DFT results

| Compound | Symmetry | Case | Functional | Remark | Result |
|---|---|---|---|---|---|
| Rb2AgCoCl6 | #225 | Zn substitutional on Co, 1 in 4 | DFT (PBEsol) | - | total spin moment ms of the cell 0.991 μ_B; max. atomic spin moment ms 0.315 μ_B |
| beta-PbO2 | - | Rh substitutional on Pb, 1 in 8 | DFT (r2SCAN) | doubtful | total spin moment ms of the cell 1.074 μ_B |
| K2NiF4-type Ca2SiO4 | - | Sc substitutional on Ca, 1 in 18 | DFT (r2SCAN) | - | total spin moment ms of the cell 1 μ_B; max. atomic spin moment ms 0.531 μ_B |
| ZnInF5 | #15 | O substitutional on F (site 1 of 3), 1 in 20 | DFT (PBEsol) | - | total spin moment ms of the cell 1 μ_B; max. atomic spin moment ms 0.669 μ_B |
| ordered Ga0.2Al0.8N | #8 | neutral antisite N on the Al sublattice (site 1 of 4), 50-atom cell | DFT (PBEsol) | - | total spin moment ms of the cell 0.000 μ_B; max. atomic spin moment ms 0.090 μ_B |
| ZrTiFe2Ir2Al2 | P-4m2 | neutral Ir-on-Al antisite (site 1 of 2), 32-atom cell | DFT (r2SCAN) | doubtful: the moment doesn't fit the electron count, so bands are partly filled on this k-mesh | total spin moment ms of the cell 3.031 μ_B; max. atomic spin moment ms 1.702 μ_B |
| CaGa4O7 | #15 | Ti substitutional on Ca, 1 in 4 | r2SCAN+rVV10 | doubtful: the moment doesn't fit the electron count, so bands are partly filled on this k-mesh | total spin moment ms of the cell 1.778 μ_B; max. atomic spin moment ms 1.267 μ_B |
| GaAl5P6 | #146 | Ni substitutional on Al (site 2 of 3), 1 in 20 | DFT (LDA) | doubtful: the moment doesn't fit the electron count, so bands are partly filled on this k-mesh | total spin moment ms of the cell 2.502 μ_B; max. atomic spin moment ms 0.947 μ_B |
| pyrochlore-type In2Si2O7 | - | Re substitutional on In, 1 in 8 | r2SCAN+rVV10 | - | total spin moment ms of the cell 0.000 μ_B; max. atomic spin moment ms 0.000 μ_B |
| Mg3Cd2HgS6 | #156 | Ga substitutional on Hg, 1 in 4 | hybrid DFT (HSE06) | doubtful | total spin moment ms of the cell 0.500 μ_B; max. atomic spin moment ms 0.053 μ_B |
| H2InAsO5 | #2 | Sn substitutional on As, 1 in 4 | DFT (PBEsol) | - | total spin moment ms of the cell 1 μ_B; max. atomic spin moment ms 0.531 μ_B |
| HfSe5 | #63 | neutral vacant Hf site, 36-atom cell | rev-vdW-DF2 | doubtful | total spin moment ms of the cell 0.159 μ_B; max. atomic spin moment ms 0.010 μ_B |